Calculations on AgTe$_5$ (Cmcm, no. 63) with optB86b-vdW yield a formation energy from the elements of 0.00 eV/atom.